Task: estimate the r2SCAN molecular dynamics result for the recoil ejection of SiF2 from the surface of α-quartz SiO2(0001) with 9.7 F per nm² (kick along the outward normal to the group SiF2 as a whole, which has 2 Si-O bonds to the surface and whose Si lies 1.29 Å below the highest atom, 1.44 nm² cell at 0 K, one trajectory after a recoil of 17.83 eV) (remark: may be off, as the trajectory didn't conserve energy well).
Answer: F_restoring on SiF2 at t = 235.35 fs -0.59 eV/Å, F_restoring on SiF2 at t = 295.35 fs 0.63 eV/Å and F_restoring on SiF2 at t = 361.56 fs 0.21 eV/Å

Task: estimate the r2SCAN molecular dynamics result for the recoil ejection of SiF2 from the surface of initially bare Si(100), with buckled dimers (p(2×2)), then modified (added HF: 5.1 per nm²) (kick along the outward normal to the group SiF2 as a whole, which has 2 Si-Si bonds to the surface and whose Si lies 1.37 Å below the highest atom, 1.18 nm² cell at 0 K, one trajectory after a recoil of 5.607 eV).
Answer: F_restoring on SiF2 at t = 13.3 fs 2.83 eV/Å, F_restoring on SiF2 at t = 28.3 fs 3.35 eV/Å, F_restoring on SiF2 at t = 47.8 fs 3.21 eV/Å, F_restoring on SiF2 at t = 83.8 fs 1.04 eV/Å, F_restoring on SiF2 at t = 155.8 fs -0.13 eV/Å and F_restoring on SiF2 at t = 220.3 fs -0.01 eV/Å